Calculated properties

HSE06 gives oxygen vacancy (V_O) in the vicinity of the Al2O3/In0.5Ga0.5As(110) interface (4.2 Å into the amorphous Al2O3 from interface 2, the lower (110) face of In0.5Ga0.5As against Al2O3, at a site bonded to 3 Al) (remark: one site in one model; shallow levels aren't counted; includes a wider rearrangement of the stack; a lower structure may be missing) a thermodynamically stable charge state for all Fermi levels in the In0.5Ga0.5As gap of 2 e.